DFT results

PBEsol gives kesterite Cu₂ZnSnSe₄ (I4̄) (ε_[001] = -2.25%, uniaxial) an E(ε) − E(0) of 1.382 meV/atom and a uniaxial stress (+ tensile, − compressive) of -0.816 GPa.
PET-OMAD-S (machine-learned potential) predicts that orthorhombic MoWO₄ (Cmmm) has a minimum optical phonon frequency ω_min at the Γ point (imaginary modes negative) of 134.3 1/cm.
PBEsol gives monoclinic MgZn₃O₄ (Cm) (at p = 2.5 GPa) a V/N of 11.7 Å³ per atom.
PBE predicts that rock-salt TiN (Fm-3m) (remark: doubtful) has a mean Fermi speed of 7.044 10⁵ m/s.
PBE gives a two-dimensional (2D) nanosheet of WMoS₄ (uniaxial ΔL/L0 = -1% along the in-plane direction orthogonal to a shortest lattice vector) a conduction band minimum below the vacuum level of 4.12 eV.
PBE predicts that orthorhombic CoSe (Cmcm) (+2% (001) biaxial strain) has a mean density of states in a window of roughly ±0.4 eV centred on EF of 0.940 states/eV per atom, a maximum site-projected spin moment of 0.981 μB, an E(ε) − E(0) of 5.446 meV/atom and a mean biaxial stress (tension positive) of 3.188 GPa.
MACE-MPA-0 (machine-learned potential) predicts that monoclinic Zr₃Hf₂O₁₀ (C2/m) has a modulus of rigidity (Hill average) of 90.35 GPa, a Hill-averaged Young's modulus of 240.4 GPa, a Poisson's ratio (Voigt–Reuss–Hill average) of 0.331, a longitudinal wave speed cL in a polycrystal of 6.765 km s⁻¹, a polycrystalline shear wave velocity of 3.403 km s⁻¹ and a Debye temperature (elastic) of 507.5 K.
PBE gives orthorhombic HfO₂ (Pca2₁) (+1.5% (001) biaxial strain) an E(ε) − E(0) of 6.313 meV/atom and a mean biaxial stress (tension positive) of 5.777 GPa.
MACE-MPA-0 (machine-learned potential) predicts that tetragonal MnFePdNi₅ (P4/mmm) has a formation enthalpy of -0.11 eV/atom.
r2SCAN gives Ca2Br3Cl (Pm) (+1.2% uniaxial strain along [001]) a d_max from Cl to its first coordination shell of 2.771 Å and an average lateral strain of -0.502 %.
GLLB-SC gives orthorhombic ZrHfS₄ (Pmmn) a calculated VBM–CBM gap of 1.72 eV.
EAM (force field) gives rhombohedral Co₂Cu₃ (R3̄m) a modulus of rigidity (Hill average) of 57.97 GPa, a Hill-averaged Young's modulus of 152.1 GPa, a single-crystal elastic constant C11 of 241.8 GPa, a single-crystal elastic constant C12 of 98.41 GPa, a single-crystal elastic constant C13 of 71.69 GPa and a single-crystal elastic constant C33 of 247.7 GPa.
r2SCAN gives Hf2Ag (I4/mmm) (+3% biaxial strain in the (001) plane) a mean density of states in a window of roughly ±0.2 eV centred on EF of 0.391 states/eV per atom, a mean Fermi speed of 4.339 10⁵ m/s, an E(ε) − E(0) of 15.22 meV/atom and a mean biaxial stress (tension positive) of 3.912 GPa.
PBEsol predicts that CuAu-ordered GaInP₂ (+0.8% (001) biaxial strain) has an E(ε) − E(0) of 0.901 meV/atom and a mean biaxial stress (tension positive) of 0.852 GPa.
r2SCAN predicts that cubic TiNF (F4̄3m) (remark: doubtful: the cell is unstable against strain in DFT) has a single-crystal elastic constant C11 of 522.1 GPa, a single-crystal elastic constant C12 of 80.75 GPa and a single-crystal elastic constant C44 of -51.15 GPa.
LDA gives monoclinic Cu₂OSe (C2) a mean density of states in a window of roughly ±0.2 eV centred on EF of 0.414 states/eV per atom and a mean Fermi speed of 4.842 10⁵ m/s.